First-principles data

* Mg1 Pb3 (space group P-6m2): optB88-vdW volume 30.2 Å^3/atom
* RuCo3Ni2 (space group P3m1): GGA-PBEsol volume 11.0 Å^3/atom
* Ge (space group P63/mmc), (0001) surface, 17.4 Å film: revPBE (remark: doubtful: it includes the strain energy of another functional's geometry) surface energy σ 0.27 J/m² [lab value: Ge (Fd-3m): surface energy 1.06 J/m² ({111} implied)]
* (010)-oriented monoclinic hafnium dioxide surface (space group P21/c), t_film = 5.2 Å: revPBE CBM depth below vacuum 1.76 eV [lab value: HfO2 (phase not stated): electron affinity 2.7 eV]
* Hf1 O8 Ti2 V1 (space group Pm), point defect v_Ti⁰ (site 1 of 2), 24 atoms per supercell: r²SCAN (remark: doubtful) maximum local spin moment 0.644 μB
* Bi1 Sb1 Se2 Te1 (space group R3m): r²SCAN+D3(BJ) (remark: doubtful: it includes the strain energy of another functional's geometry) formation enthalpy -0.26 eV per atom
* Al3 Co1 Ni2 (space group P-3m1), point defect Au_Ni, 25% Au-doped: GGA-PBEsol lattice parameter a 4.087 Å, c-axis length 5.109 Å, doped-site bond distance d_avg, averaged over the 8 nearest neighbours 2.607 Å, change in average atomic volume 6.260 %
* (110)-oriented Br1 Cl1 Li2 surface (space group P4/mmm), t_film = 21.4 Å: GGA-PBEsol (remark: doubtful: it includes the strain energy of another functional's geometry) surface energy σ 0.21 J/m²